- Li₈Na₄Hg₃Pb in #221: PET-OMat-S (machine-learned potential) E_form -0.22 eV atom⁻¹